Computed values

compound & case & functional & remark & result \\
\hline
reaction Ni(CO)4* → Ni(CO)3* + CO* on Ni-terminated δ-Ni2Si(100) (axes b < a < c) precovered with 22.9 Ni per nm² & surface cell area 1.05 nm² & rev-vdW-DF2 & - & transition-state Ni–C bond length for the bond being broken 2.23 angstrom; absolute value of the transition-state imaginary frequency, frozen slab 54 1/cm; net adsorbate charge at the transition state from Bader analysis -1.20 e; ZPVE correction to the forward barrier height -0.01 eV \\
the reaction Ni(CH2CHCH2)(Cp)* → Ni(Cp)* + CH2CHCH2* on Al/Ni-terminated NiAl(110) precovered with 12.8 Al per nm² & 0.94 nm² cell & rev-vdW-DF2 & the barrier may be far too high, as the path may not begin at the reactant's lowest pose; the surface itself rearranges & transition-state Ni–C bond length for the bond being broken 2.86 angstrom; absolute value of the transition-state imaginary frequency, frozen slab 116 1/cm; ZPVE correction to the forward barrier height 0.01 eV \\
the reaction Ni(CH2CHCH2)(Cp)* → Ni(Cp)* + CH2CHCH2* on Si-terminated NiSi2(111) precovered with 5.2 H per nm² & 1.15 nm² cell & rev-vdW-DF2 & the layer rearranges into a higher form than its reference, and a lower one may exist; DFT didn't follow the whole path & transition-state Ni–C bond length for the bond being broken 2.87 angstrom; absolute value of the transition-state imaginary frequency, frozen slab 92 1/cm; net adsorbate charge at the transition state from Bader analysis -0.73 e; ZPVE correction to the forward barrier height -0.05 eV \\